[r²SCAN+D4] Cl2 H1 Sb1 [P21/m, monoclinic]: lattice energy = 69.0 kJ mol⁻¹, non-dispersion-corrected lattice energy = 44.7 kJ mol⁻¹
[r²SCAN+rVV10] Cs2CrP2 [P-1]: ρ_calc = 3.95 g/cc, energy above the lowest-energy combination of other phases = 41 meV per atom, E_coh = 2.98 eV per atom